## beta-silicon carbide, lanthanum dopant on a carbon site (La_C), charge +3, La relaxed off the site, no free-carrier scattering
HSE06 (partly with r2SCAN force constants) + T-matrix and Boltzmann transport results
remark: the same calculation in r2SCAN missed its lab check on dopants that give free carriers; the defect's scattering is probably a little low; may not be converged in the phonon mesh; rough, as it's largely extrapolated to long waves; from a small supercell, whose images affect the defect strongly
phonon thermal conductivity at room temperature and a defect density of 1 × 10²¹ cm⁻³: 38.6 W/(m·K)

## sapphire (aluminum oxide), iron dopant on an aluminum site (Fe_Al), neutral, 5 unpaired electrons, 1e20 defects/cm³, averaged over directions
r2SCAN + T-matrix and Boltzmann transport results
remark: this method missed its lab check; leaves out scattering by the defect's spin or reorientation
phonon thermal conductivity at room temperature with mean free paths limited to 20 nm by boundary scattering: 12.1 W/(m·K)
phonon thermal conductivity at room temperature with mean free paths limited to 100 nm by boundary scattering: 19.7 W/(m·K)
phonon thermal conductivity at room temperature with mean free paths limited to 1000 nm by boundary scattering: 29.0 W/(m·K)

## zinc-blende GaP (F-43m), O on P's site, charge -1, no free-carrier scattering, 1e20 defects/cm³
r2SCAN + T-matrix and Boltzmann transport results
remark: this method missed its lab check on dopants that give free carriers
lattice thermal conductivity at room temperature with defect scattering from the mass difference only: 99.6 W/(m·K)

## indium gallium zinc oxide (ZnInGaO₄) (#160), iron at an interstitial site (Feᵢ), ordered model, charge +3, 5 unpaired electrons, no free-carrier scattering, 1e20 defects/cm³
r2SCAN + T-matrix and Boltzmann transport results
remark: this method missed its lab check on dopants that give free carriers; the defect's scattering is probably a little low; leaves out scattering by the defect's spin or reorientation; the real, disordered material conducts heat much less well
κ_lat perpendicular to c at room temperature: 17.3 W/(m·K)
κ_L ∥ c at room temperature: 14.9 W/(m·K)

## boron nitride (BN) (#216), sulfur dopant on a nitrogen site (S_N), charge +1, no free-carrier scattering, 1e20 defects/cm³
r2SCAN + T-matrix and Boltzmann transport results
remark: this method missed its lab check on dopants that give free carriers
lattice thermal conductivity at room temperature with defect scattering from the mass difference only: 527 W/(m·K)

## wurtzite GaN (P63mc), F on N's site, charge +2, no free-carrier scattering, averaged over directions
PBEsol (partly with r2SCAN force constants) + T-matrix and Boltzmann transport results
remark: the same calculation in r2SCAN missed its lab check on dopants that give free carriers; the defect's scattering is probably a little low
lattice heat conductivity for 1 × 10¹⁷ defects per cubic centimetre at room temperature: 224 W/(m·K)
κ_L at room temperature with 1 × 10¹⁸ defects/cm³: 220 W/(m·K)
lattice thermal conductivity at room temperature for a defect concentration of 1 × 10¹⁹ cm⁻³: 190 W/(m·K)
phononic thermal conductivity at room temperature with 1 × 10²⁰ defects per cubic centimeter: 113 W/(m·K)
phonon thermal conductivity at room temperature and a defect density of 1 × 10²¹ cm⁻³: 49.0 W/(m·K)

## corundum-type gallium(III) oxide, iron dopant on a gallium site (Fe_Ga), neutral, 5 unpaired electrons, averaged over directions
HSE06 (partly with r2SCAN force constants) + T-matrix and Boltzmann transport results
remark: the same calculation in r2SCAN missed its lab check; leaves out scattering by the defect's spin or reorientation
lattice heat conductivity for 1 × 10¹⁷ defects per cubic centimetre at room temperature: 14.7 W/(m·K)
κ_L at room temperature with 1 × 10¹⁸ defects/cm³: 14.7 W/(m·K)
lattice thermal conductivity at room temperature for a defect concentration of 1 × 10¹⁹ cm⁻³: 14.7 W/(m·K)
phononic thermal conductivity at room temperature with 1 × 10²⁰ defects per cubic centimeter: 14.6 W/(m·K)
phonon thermal conductivity at room temperature and a defect density of 1 × 10²¹ cm⁻³: 14.0 W/(m·K)

## zinc-blende InAs (F-43m), Y on In's site, neutral, 1e20 defects/cm³
r2SCAN + T-matrix and Boltzmann transport results
remark: this method missed its lab check; the host's gap nearly or wholly closes in this functional
lattice thermal conductivity at room temperature with defect scattering from the mass difference only: 23.2 W/(m·K)
LTC at room temperature with the defect modelled solely by changes in interatomic force constants: 13.6 W/(m·K)

## B1 magnesia, copper at an interstitial site (Cuᵢ), charge +1, no free-carrier scattering, 1e20 defects/cm³
r2SCAN + T-matrix and Boltzmann transport results
remark: this method missed its lab check on dopants that give free carriers; the defect's scattering is probably a little low; may not be converged in the phonon mesh; rough, as an atom is too loosely held to be harmonic
phonon thermal conductivity at room temperature with mean free paths limited to 20 nm by boundary scattering: 14.5 W/(m·K)
phonon thermal conductivity at room temperature with mean free paths limited to 100 nm by boundary scattering: 21.3 W/(m·K)
phonon thermal conductivity at room temperature with mean free paths limited to 1000 nm by boundary scattering: 27.3 W/(m·K)

## w-aluminum nitride, lithium dopant on an aluminum site (Li_Al), charge -2, no free-carrier scattering, averaged over directions
r2SCAN + T-matrix and Boltzmann transport results
remark: this method missed its lab check on dopants that give free carriers; the defect's scattering is probably a little low
lattice heat conductivity for 1 × 10¹⁷ defects per cubic centimetre at room temperature: 344 W/(m·K)
κ_L at room temperature with 1 × 10¹⁸ defects/cm³: 342 W/(m·K)
lattice thermal conductivity at room temperature for a defect concentration of 1 × 10¹⁹ cm⁻³: 323 W/(m·K)
phononic thermal conductivity at room temperature with 1 × 10²⁰ defects per cubic centimeter: 223 W/(m·K)
phonon thermal conductivity at room temperature and a defect density of 1 × 10²¹ cm⁻³: 87.3 W/(m·K)

## diamond-cubic Ge (Fd-3m), interstitial Fe, charge +1, 3 unpaired electrons, no free-carrier scattering, 1e20 defects/cm³
r2SCAN + T-matrix and Boltzmann transport results
remark: this method missed its lab check on dopants that give free carriers; leaves out scattering by the defect's spin or reorientation; rough, as its electronic state depends on the k-points; rough, as an atom is too loosely held to be harmonic
κ_lat at room temperature with defect-induced IFC changes alone (defect mass set to zero): 35.1 W/(m·K)

## beta-silicon nitride (#176), germanium dopant on a silicon site (Ge_Si), neutral, averaged over directions
PBEsol (partly with r2SCAN force constants) + T-matrix and Boltzmann transport results
remark: the same calculation in r2SCAN missed its lab check; this method makes the pure crystal's conductivity far too high
lattice heat conductivity for 1 × 10¹⁷ defects per cubic centimetre at room temperature: 163 W/(m·K)
κ_L at room temperature with 1 × 10¹⁸ defects/cm³: 161 W/(m·K)
lattice thermal conductivity at room temperature for a defect concentration of 1 × 10¹⁹ cm⁻³: 144 W/(m·K)
phononic thermal conductivity at room temperature with 1 × 10²⁰ defects per cubic centimeter: 88.7 W/(m·K)
phonon thermal conductivity at room temperature and a defect density of 1 × 10²¹ cm⁻³: 36.4 W/(m·K)

## monoclinic HfO2 (P21/c), interstitial Ni, charge +2, no free-carrier scattering, 1e20 defects/cm³, axes a < b < c
r2SCAN + T-matrix and Boltzmann transport results
remark: this method missed its lab check on dopants that give free carriers; the defect's scattering is probably a little low; the host's anharmonic force constants fit less well than usual
lattice thermal conductivity along the a axis at room temperature: 11.4 W/(m·K)
b-axis lattice thermal conductivity κ_lat at room temperature: 12.6 W/(m·K)
lattice contribution to the thermal conductivity normal to both the a and b axes at room temperature: 9.71 W/(m·K)

## cubic gallium(III) arsenide, carbon dopant on a gallium site (C_Ga), charge +1, no free-carrier scattering
HSE06 (partly with r2SCAN force constants) + T-matrix and Boltzmann transport results
remark: the same calculation in r2SCAN missed its lab check on dopants that give free carriers; the defect's scattering is probably a little low
lattice heat conductivity for 1 × 10¹⁷ defects per cubic centimetre at room temperature: 46.2 W/(m·K)
κ_L at room temperature with 1 × 10¹⁸ defects/cm³: 45.9 W/(m·K)
lattice thermal conductivity at room temperature for a defect concentration of 1 × 10¹⁹ cm⁻³: 43.4 W/(m·K)
phononic thermal conductivity at room temperature with 1 × 10²⁰ defects per cubic centimeter: 31.8 W/(m·K)
phonon thermal conductivity at room temperature and a defect density of 1 × 10²¹ cm⁻³: 15.8 W/(m·K)

## rutile SnO2 (P42/mnm), In on Sn's site, charge -1, no free-carrier scattering, 1e20 defects/cm³, averaged over directions
PBEsol (partly with r2SCAN force constants) + T-matrix and Boltzmann transport results
remark: the same calculation in r2SCAN missed its lab check on dopants that give free carriers; the defect's scattering is probably a little low
phonon thermal conductivity at room temperature with mean free paths limited to 20 nm by boundary scattering: 10.4 W/(m·K)
phonon thermal conductivity at room temperature with mean free paths limited to 100 nm by boundary scattering: 19.3 W/(m·K)
phonon thermal conductivity at room temperature with mean free paths limited to 1000 nm by boundary scattering: 29.6 W/(m·K)

## cubic boron phosphide, silicon dopant on a boron site (Si_B), charge +1, no free-carrier scattering
PBEsol (partly with r2SCAN force constants) + T-matrix and Boltzmann transport results
remark: the same calculation in r2SCAN missed its lab check on dopants that give free carriers
lattice heat conductivity for 1 × 10¹⁷ defects per cubic centimetre at room temperature: 495 W/(m·K)
κ_L at room temperature with 1 × 10¹⁸ defects/cm³: 486 W/(m·K)
lattice thermal conductivity at room temperature for a defect concentration of 1 × 10¹⁹ cm⁻³: 432 W/(m·K)
phononic thermal conductivity at room temperature with 1 × 10²⁰ defects per cubic centimeter: 284 W/(m·K)
phonon thermal conductivity at room temperature and a defect density of 1 × 10²¹ cm⁻³: 131 W/(m·K)

## c-indium(III) oxide, arsenic dopant on an indium site (As_In), S6-symmetric In site, charge +2, no free-carrier scattering, 1e20 defects/cm³
HSE06 (partly with r2SCAN force constants) + T-matrix and Boltzmann transport results
remark: the same calculation in r2SCAN missed its lab check on dopants that give free carriers; the defect's scattering is probably a little low
phonon thermal conductivity at room temperature with mean free paths limited to 20 nm by boundary scattering: 3.50 W/(m·K)
phonon thermal conductivity at room temperature with mean free paths limited to 100 nm by boundary scattering: 5.72 W/(m·K)
phonon thermal conductivity at room temperature with mean free paths limited to 1000 nm by boundary scattering: 9.49 W/(m·K)

## zincblende aluminum antimonide, indium dopant on an aluminum site (In_Al), neutral, 1e20 defects/cm³
PBEsol (partly with r2SCAN force constants) + T-matrix and Boltzmann transport results
remark: the same calculation in r2SCAN missed its lab check
phonon thermal conductivity at room temperature with mean free paths limited to 20 nm by boundary scattering: 4.18 W/(m·K)
phonon thermal conductivity at room temperature with mean free paths limited to 100 nm by boundary scattering: 8.55 W/(m·K)
phonon thermal conductivity at room temperature with mean free paths limited to 1000 nm by boundary scattering: 15.4 W/(m·K)

## wurtzite ZnO (P63mc), Ca on Zn's site, neutral, 1e20 defects/cm³, averaged over directions
r2SCAN + T-matrix and Boltzmann transport results
remark: this method missed its lab check
lattice thermal conductivity at room temperature with defect scattering from the mass difference only: 46.1 W/(m·K)
LTC at room temperature with the defect modelled solely by changes in interatomic force constants: 36.2 W/(m·K)

## carbon (C) (#227), cadmium substitutional (Cd_C), charge +1, 3 unpaired electrons, no free-carrier scattering, 1e20 defects/cm³
r2SCAN + T-matrix and Boltzmann transport results
remark: this method missed its lab check on dopants that give free carriers; leaves out scattering by the defect's spin or reorientation
lattice thermal conductivity at room temperature with defect scattering from the mass difference only: 533 W/(m·K)
LTC at room temperature with the defect modelled solely by changes in interatomic force constants: 745 W/(m·K)

## cubic aluminium phosphide, chlorine dopant on a phosphorus site (Cl_P), charge +2, no free-carrier scattering, 1e20 defects/cm³
PBEsol (partly with r2SCAN force constants) + T-matrix and Boltzmann transport results
remark: the same calculation in r2SCAN missed its lab check on dopants that give free carriers
lattice thermal conductivity at room temperature with defect scattering from the mass difference only: 81.9 W/(m·K)